- Rh(100) slab, initially bare, with H surface coverage of 13.9 atoms per square nanometre, reaction H(g) → H(surface), 1.15 nm² cell: r2SCAN+rVV10 (remark: this method missed its lab check; its electronic state is in doubt; r2SCAN+rVV10's magnetism here may be an artefact) cumulative average reaction energy up to this coverage, starting from zero -2.95 eV